Simulation summary

[SevenNet-l3i5 (machine-learned potential)] Na2Ag3Cl5 (C2/m, monoclinic): volume = 22.6 Å³/atom
[optB88-vdW] TiWTe8 (P422, tetragonal): volume = 30.7 Å³/atom